First-principles data

| compound | symmetry | functional | remark | B/G | longitudinal speed of sound [km s⁻¹] | S-wave velocity V_S [km s⁻¹] | average speed of sound [km s⁻¹] | Debye temperature [K] | glass limit of κ_lat [W/m·K] |
|---|---|---|---|---|---|---|---|---|---|
| FeCr(PO4)2 | R3 | r2SCAN+U | - | 2.39 | 8.42 | 4.36 | 4.89 | 641 | 1.9 |
| MgPt6Sb | Fm-3m | r²SCAN | metallic, and in good metals electrons carry most of the heat | 3.43 | 4.13 | 1.89 | 2.13 | 253 | 0.70 |
| La2Al2Ge3 | C2/m | r²SCAN | metallic, and in good metals electrons carry most of the heat | 1.86 | 4.71 | 2.64 | 2.93 | 303 | 0.67 |
| PdInSb | F-43m | r²SCAN | metallic, and in good metals electrons carry most of the heat | 3.86 | 3.83 | 1.68 | 1.90 | 200 | 0.50 |